Within DFT-r2SCAN, Cu occupying Si sites at the coincidence-lattice interface of tetragonal MoSi2(110) against Ti-terminated TiN(111) (one solute atom per 0.71 nm², matched at 4:9 surface cells, rotated by 0.1°, TiN strained by 0.9% and 0.6%) (remark: not checked against measurements; an idealized interface, with no sites tried inside the TiN; the conductor would break within itself first) is found to have a ΔE_seg (substitutional site in bulk MoSi2 → TiN fracture surface, < 0 if bound) of 0.03 eV.